First-principles data

LiAsF6 [R-3, rhombohedral]; r2SCAN+rVV10; V/N 11.0 A^3/atom